First-principles data

Ag2Ti3Ge3 in P21/m, no. 11
functional: r2SCAN
ΔH_f: -0.4 eV/atom

Re3SiAs6 in I4/mmm, no. 139
functional: r2SCAN+rVV10
mean atomic volume: 16 Å³ per atom

In2ZnGeN4 in Pc, no. 7
functional: r2SCAN
mean atomic volume: 13 Å³ per atom

V3BiO6 in C2/m, no. 12
functional: r2SCAN+U+rVV10
ΔH_f: -2.1 eV/atom

KTiCd5 in P1
functional: r2SCAN
volumetric mass density: 6.14 g cm⁻³
energy relative to the most stable decomposition products: 47 meV/atom
cohesive energy per atom: 1.62 eV/atom
Fermi-level density of states: 0.50 per eV per atom

RuSF2 in P21, no. 4
functional: r2SCAN+rVV10
ΔH_f: -1.5 eV/atom

Ni2Cu3Bi3 in P4/mmm
functional: r2SCAN+rVV10
mean atomic volume: 19 Å³ per atom

CsNi3Ag5 in P3
functional: r2SCAN
remark: the magnetic order is undecided
net magnetization: 0.3 μ_B/atom

ordered Mg0.5Hg0.5Te in I-42d, no. 122
functional: r2SCAN
ion-clamped dielectric constant (r²SCAN): 7.62

SnPd6Ni in P4/mmm, no. 123
functional: PBEsol
mean atomic volume: 15 Å³ per atom

NbLa2O5 in C2/m, no. 12
functional: r2SCAN
mean atomic volume: 16 Å³ per atom

SnGaSr2N3 in P21/c, no. 14
functional: r2SCAN
volumetric mass density: 5.86 g cm⁻³
cohesive energy per atom: 4.08 eV/atom

ZnIn2P2Te in Pmn21
functional: a photovoltaic cell's simulation (drift-diffusion, with HSE06's gap and AMSET on r2SCAN's bands)
solar cell efficiency: 18.7 %
fill factor under solar illumination: 79 %
short-circuit responsivity under the solar spectrum: 306 mA/W
open-circuit photovoltage under sunlight: 0.78 V

Pt3Fe2Mn3 in R-3m, no. 166
functional: r2SCAN
remark: the magnetic order is undecided
largest atomic magnetic moment: 3.84 Bohr magnetons
saturation magnetization: 0.00 T
Fermi-level spin polarization magnitude: 0.00 %
energy of the lowest non-ferromagnetic order relative to the ferromagnetic state: -41 meV per magnetic atom

Y9C in R-3m, no. 166
functional: r2SCAN
volumetric mass density: 4.42 g cm⁻³
energy relative to the most stable decomposition products: 4 meV/atom
cohesive energy per atom: 4.59 eV/atom
Fermi-level density of states: 0.71 per eV per atom

PuCmFe4 in P-3m1, no. 164
functional: the RPA on the volume (on r2SCAN's orbitals)
RPA atomic volume: 16.20 Å³ per atom

Ni3WP4 in P21/m, no. 11
functional: r2SCAN+rVV10
net magnetization: 0.0 μ_B/atom

Rh6MgCu7O14 in R-3, no. 148, double counting: following, bands: pbesol, kelvin: 600
functional: PBEsol+DMFT at 600 K
magnetic-ion PDOS normalized to the total DOS at the poorer DMFT gap edge (0 when the gap is absent or determined by a wide band): 0.00 %

Mo2SnO5 in P-1, no. 2
functional: r2SCAN+rVV10
volumetric mass density: 5.76 g cm⁻³
energy relative to the most stable decomposition products: 90 meV/atom
cohesive energy per atom: 5.61 eV/atom

SnCr2Te5 in P21/m, no. 11
functional: r2SCAN+rVV10
mean atomic volume: 27 Å³ per atom

Ba3Sc4O9 in P63/m
functional: r2SCAN
strongest IR peak position: 287 cm-1
IR intensity of the strongest mode: 4708 km/mol per formula unit
summed intensity of all IR-active modes per unit volume: 67.72 km/mol per Å³
fraction of the total IR intensity in the strongest line: 30 %
maximum zone-center phonon frequency without the nonanalytic correction: 752 cm-1

MgTi3O6 in Ia-3, double counting: following, bands: r2scan, kelvin: 600
functional: r2SCAN+DMFT at 600 K
magnetic-ion PDOS normalized to the total DOS at the poorer DMFT gap edge (0 when the gap is absent or determined by a wide band): 0.00 %

Pd2Fe3Sb10 in P21212, no. 18
functional: r2SCAN+rVV10
net magnetization: 0.0 μ_B/atom

AlCoMgCu4Cs4F24 in P2/m, no. 10
functional: r2SCAN+U
ΔH_f: -2.5 eV/atom